First-principles data

Formula & Symmetry & Case & Method & Remark & Result \\
\hline
Sc-Ga compound Sc3Ga & I4/mmm & - & DFT-LDA & - & cell volume per atom 19.4 Å3/atom \\
Ti-Ta-Mo-Rh compound TiTaMoRh & F-43m & - & PET-OMAD-S (machine-learned potential) & - & vL (polycrystal) 5.361 km/s; transverse acoustic velocity vT in polycrystalline form 2.849 km/s; Debye characteristic temperature from elastic data 381.4 K \\
AlBSb2 & P-4m2 & - & r2SCAN meta-GGA & - & cell volume per atom 23.5 Å3/atom \\
BaN6 & Fddd & - & HSE06 hybrid DFT & - & theoretical lowest direct bandgap 5.043 eV \\
Cs3Ag2Cl2Br3 & I4/mmm & - & r2SCAN meta-GGA & without LO-TO splitting & top zone-centre optical mode 194 1/cm \\
Co-Ni-Al compound CoNi3Al2 & P2/m & - & AM05 & - & density of states within about 0.2 eV of the Fermi energy 0.910 states/eV per atom; spin polarisation near the Fermi level -39.97 %; maximum spin magnetic moment on a single atom 1.390 μ_B \\
Fe2Sr2OS2Cl2 & I4/mmm & [001] axis strained uniaxially by -1% & MACE-MPA-0 (machine-learned potential) & - & min. optical phonon freq. at Γ (imag. as negative) -72.02 1/cm \\
LaIrZn & P-6m2 & +1.6% uniaxial strain along [1-100] & PET-MAD-S 1.6 (machine-learned potential) & - & E_strain -0.937 meV per atom; axial stress under uniaxial loading (tensile positive) -0.858 GPa \\
CN & Pnnm & -0.5% biaxial strain in the (010) plane & HSE06 hybrid DFT & - & theoretical band gap 5.30 eV \\
Zr-Co compound Zr5Co & P4/mmm & [100], [001] shear strain component = +4.5% & r2SCAN meta-GGA & - & average nearest-neighbor distance ⟨dNN⟩ 2.908 Å; d_min(Zr–first shell) 2.680 Å; first-shell Zr bond distance (max.) 3.261 Å \\
ordered Cs0.25K0.25Rb0.5LiTe & I4mm & -1.5% equibiaxial strain in (001) & HSE06 hybrid DFT & - & theoretical band gap 3.08 eV \\
ordered Cs2Cd0.5Hg0.5Br & Amm2 & - & HSEsol & - & cell volume per atom 50.6 Å3/atom \\
2H-tantalum(IV) selenide & - & [1-100], [0001] shear strain component = +3.38% & r2SCAN+D3(BJ) & - & average nearest-neighbor distance ⟨dNN⟩ 2.588 Å; d_min(Se–first shell) 2.588 Å; first-shell Se bond distance (max.) 2.595 Å \\
ReFe2Ni & P4/mmm & at 2.5 GPa & PBEsol+SOC & - & magnetic moment 0.49 Bohr magnetons per atom \\
platinum silicide (PtSi2) & Fm-3m & - & r2SCAN meta-GGA & - & density of states within about 0.2 eV of the Fermi energy 0.256 states/eV per atom; ⟨vF⟩ 7.129 10⁵ m/s; Drude plasma energy ħω_p averaged over directions 5.057 eV; orientation-averaged ρλ product 17.05 10⁻¹⁶ Ω m² \\
Hg2SiS4 & I-42m & - & DFT (PBEsol) & - & cell volume per atom 24.0 Å3/atom \\
W2SnSe5Te & Cm & - & r2SCAN+rVV10 & - & E_f -0.29 eV per atom \\
zirconium vanadium copper nitride (ZrV2CuN) & P4/mmm & - & PET-OMAD-S (machine-learned potential) & - & elastic stiffness coefficient c44 43.59 GPa; Poisson's ratio (Hill) 0.337; vL (polycrystal) 6.377 km/s; transverse acoustic velocity vT in polycrystalline form 3.163 km/s; Debye characteristic temperature from elastic data 448.3 K \\
potassium silver zinc sulfide (KAgZn3S4) & Cm & - & SevenNet-0 (machine-learned potential) & - & E_f -0.72 eV per atom \\
AuNa4IBrCl & P2/m & - & r2SCAN+rVV10 & - & theoretical band gap 2.75 eV \\
nickel tin antimonide (Ni2SnSb) & P-6m2 & - & MACE-MPA-0 (machine-learned potential) & - & GH 50.88 GPa; modulus of elasticity (Hill average) 131.4 GPa; elastic stiffness coefficient c11 163.3 GPa; elastic stiffness coefficient c12 91.92 GPa; elastic stiffness coefficient c13 66.90 GPa; elastic stiffness coefficient c33 169.3 GPa \\
strontium manganese antimonide (SrMn2Sb2) & P-3m1 & -1% equibiaxial strain in (0001) & SevenNet-l3i5 (machine-learned potential) & not the ground state; without LO-TO splitting & top zone-centre optical mode 135 1/cm \\
ordered In0.5Al0.5GaO3 & Cm & - & r2SCAN meta-GGA & - & cell volume per atom 11.0 Å3/atom \\
CaAu3Al2 & P6/mmm & - & r2SCAN meta-GGA & - & highest zone-center phonon frequency of the computed cell 348.1 1/cm \\
chalcopyrite CdGeAs2 & I-42d & +3% uniaxial strain along [110] & GAM & - & min. optical phonon freq. at Γ (imag. as negative) 47.33 1/cm \\
magnesium yttrium aluminum germanide (MgYAlGe2) & P3m1 & - & DFT-LDA & - & cell volume per atom 20.8 Å3/atom \\
CaCo2SiP & I4mm & - & HSE06 hybrid DFT & - & elastic stiffness coefficient c33 199.8 GPa; elastic stiffness coefficient c44 121.9 GPa; Poisson's ratio (Hill) 0.179; vL (polycrystal) 7.428 km/s; transverse acoustic velocity vT in polycrystalline form 4.646 km/s; Debye characteristic temperature from elastic data 633.0 K \\
MgGeSe3 & R-3 & - & MACE-MPA-0 (machine-learned potential) & - & cell volume per atom 23.3 Å3/atom \\
cobalt platinum silicide (CoPt2Si6) & P-3m1 & - & r2SCAN meta-GGA & - & density 7.746 g/cc; average nearest-neighbor distance ⟨dNN⟩ 2.360 Å; unit cell dimension a 3.923 Å; c-axis length 9.934 Å; mean Pt-site bond distance (CN = 8) 2.479 Å \\
Ti5CuAl4 & P4/mmm & - & EAM (force field) & - & cell volume per atom 16.8 Å3/atom \\
NaLi2AgSr2S4 & Cm & - & DFT (PBEsol) & - & incompressibility 48 GPa \\
Mg-Y compound Mg2Y & I4/mmm & - & optB88-vdW & - & min. optical phonon freq. at Γ (imag. as negative) 147.2 1/cm \\